Within PBEsol on r²SCAN+rVV10 geometries, a freestanding Hf0.5Zr0.5O2 membrane with (001) faces and 6 cation layers, derived from the polar oIII polymorph (Pca2_1) (polar axis c, Hf and Zr in alternate planes, 1×2 cell, with 2 × (OH⁻ added on the positive face and H⁺ added on the negative face), doped with 1 N for O and 1 F for O per 53 Å² cell, dopants in the outermost cation layer at the polarization's negative face) (remark: not checked against measurements) is found to have an energy of solution of N from HF and NH3, releasing H2O of 0.058 eV per N.